Calculated properties

## 2H-MoS2 (space group P63/mmc), N on S's site next to Ta on Mo's site, 2H polytype, at the measured lattice, charge 0, atom: Ta with 1 N at 2.02 Å and 5 S at 2.45 to 2.49 Å, part of the defect
PBEsol ΔSCF on r2SCAN geometries results
remark: such values missed their lab check, which had only other elements; the frozen core may make Ta's shifts 10 to 20% too large
Ta 4f core-level binding energy shift relative to substitutional Ta on the Mo site in charge state -1: 0.37 eV

## hydroxyl-terminated bixbyite In2O3(111) with 3.4 bridging OH groups per square nanometer, surface In atom (bonded to 4 O, and to Cl of the adsorbate; 1.6 Å below the adsorbate-free surface's top heavy atom) beside reacted HfCl4 (split into Cl3Hf (on In and O) and Cl (on In)), surface coverage 0.56 nm⁻²
r2SCAN+rVV10 results
remark: other products may be lower
shortest In–O bond length: 2.10 Å
maximum In–O bond length: 2.31 Å
In–Cl(ads) bond length: 2.44 Å

## non-crystalline Al2O3 carrying 7.2 OH per nm² of surface, surface Al atom (bonded to 5 O, and to N of the adsorbate; 1.9 Å below the adsorbate-free surface's top heavy atom) beside intact adsorbed EtNH2, surface coverage 0.90 nm⁻²
PBEsol ΔSCF on r2SCAN+rVV10 geometries results
remark: one small patch, and a learned potential made the glass; the surface is metastable, as it has a lower form
aluminum 2p3/2 core-electron binding energy shift (ΔCEBE) from the same level in the substrate: 0.48 eV

## Ru (space group P63/mmc), (0001)[2-1-10] shear loading, all other σ_ij = 0
DFT-PBEsol results
remark: past the first instability in r2SCAN
Cauchy shear stress at 21% shear strain: 17.6 GPa

## zinc-blende InP (space group F-43m), P on In's site next to Si on In's site, charge +2, spin 1/2, about Cs symmetry, nucleus: In with 4 P at 2.55 to 2.62 Å, 6.15 Å from the atom with the most spin
r2SCAN on HSE06 geometries results
N↑ − N↓ in the atom's Voronoi cell: 0.018 electrons

## Pt on Si's site with added H near the interface of SiO2 on Si0.75Ge0.25(001) strained to Si, within Si0.75Ge0.25, 3.4 Å from interface no. 1
DFT (r2SCAN) results
remark: one site in one model; shallow levels aren't counted
equilibrium charge state with E_F = E_VBM of Si0.75Ge0.25: 0.00 e
q(E_F = E_CBM), Si0.75Ge0.25: -1 e

## surface reaction CHCCHC_ads → CCHC_ads + CH_ads on Ir(111) with an O precoverage of 5.8 × 10¹⁴ atoms/cm², A = 1.03 nm²
r2SCAN+rVV10//rev-vdW-DF2 results
remark: the same calculation in rev-vdW-DF2 missed its lab check on clean surfaces' barriers; the barrier may be too high, as the path starts above the reactants' lowest state; the layer rearranges into a higher form than its reference, and a lower one may exist; the clean surface's value is doubtful
transition-state energy relative to that on the clean surface, both referenced to the gas phase: 1.39 eV

## monoclinic ZrO2 (space group P21/c), Li substitutional on Zr, q = -1, point group C1
PBEsol at r2SCAN's lattice results
average distance between the defect Li atom and 2 neighboring O atoms: 1.998 Å
oxygen–oxygen bond distance in the defect centre: 1.467 Å

## interstitial H in amorphous In-Al-Zn-O with an In:Al:Zn atomic ratio of 3:1:2, q = -1, O–H group with O–Zn = 2.07 Å, O–In = 2.21, 2.30 Å, H···O = 2.25 Å to the next O
DFT (r2SCAN) results
remark: a learned potential made the glass; this method's wavenumbers just missed their lab check
O-H stretching vibration wavenumber without anharmonic correction: 3675 cm-1
O-H bond length: 0.968 Å
Bader charge of the hydrogen atom: 0.55 e

## a-La2Si2O7, reaction Si-O + HF → Si-F + H-O of one molecule with one Si-O bond, attack on Si in one SiO4 unit, breaking a representative 1.61 Å bond to O with 1 Si and 3 La neighbors at 94°, 96° and 145° to that bond
PBE0-D3(BJ) on r2SCAN+rVV10 geometries results
remark: not checked against measurements; a learned potential made the glass; other bonds change too; the search is unsure in glasses with a metal
energy of the unreacted molecule adjacent to the bond vs. the isolated molecule and guest-free glass: -0.49 eV

## reactant complex of the gas-phase abstraction Sc(Me-amd)3 + H → Sc(CH3NC(CH2)NCH3)(Me-amd)2 + H2, doublet; Me-amd: N,N'-dimethylacetamidinate
PBE0-D3(BJ)//ωB97X-D3(BJ) results
remark: not checked against measurements
H − H(separated reactants) at 298 K: -4.3 kJ mol⁻¹

## amorphous In-Ga-Zn oxide (In:Ga:Zn = 1:3:6), H atom (neighbours Zn at 1.64 Å (which has 4 O), In at 1.95 Å (5 O); nearest O at 2.60 and 2.64 Å; H at 2.12 Å) at an O vacancy holding two H (charge 0; as two H on metals; the missing O was bonded to 3 In and 1 Zn; nearest metals Zn at 2.3 Å, In at 2.3 Å, In at 2.4 Å, In at 2.5 Å and In at 3.0 Å)
HSE06 on r2SCAN geometries results
remark: such values missed their lab check, which had only other elements; a learned potential made the glass
²H quadrupole coupling constant C_Q: 0.055 MHz
quadrupolar asymmetry: 0.46